Task: estimate the DFT-PBEsol result for SnSi7 (R3m) (remark: doubtful).
Answer: κ_L along the c axis at 300 K 13.90 W/(m·K)

Task: estimate the HSE06+BSE result for shirokshinite (K0.5Na0.5MgSi2O5F) (-4.5% strain applied along the [100] axis).
Answer: index of refraction at 589 nm (excitons included) 1.607

Q: What does TASK give for MgCdZn2O4 (R3m)?
A: The CBM effective mass is 0.31 m₀.

Q: What does DFT-PBEsol give for monoclinic Cu2MgSiSSe3 (No. 8)?
A: The S-wave velocity of the polycrystalline material is 2.380 km/s and the Debye temperature from elastic constants is 289.9 K.

Q: What does PET-OMat-S+D3(BJ) (machine-learned potential) give for tetragonal Al2MgSe4 (No. 111)?
A: The G_VRH is 19.04 GPa, the E_Hill is 49.95 GPa, the C11 is 64.00 GPa, the C12 is 48.42 GPa, the C13 is 29.35 GPa and the C33 is 59.75 GPa.

Q: What does DFT-r2SCAN give for beta-cristobalite SiO2 (I-42d) (+2% uniaxial strain along [110], other dimensions held)?
A: The average nearest-neighbour interatomic distance is 1.613 Å, the shortest bond length from Si to its first coordination sphere is 1.613 Å and the longest Si bond length in the first coordination shell is 1.613 Å.

Task: estimate the DFT-HSE06 result for CdHg5S2Se4 (P1) (-1% biaxial strain in the (001) plane).
Answer: calculated band gap 0.25 eV

Q: What does MACE-MPA-0 (machine-learned potential) give for rhombohedral TlLi2AsCl6 (No. 148)?
A: The lowest zone-centre optic mode frequency (negative when imaginary) is 17.20 cm^-1.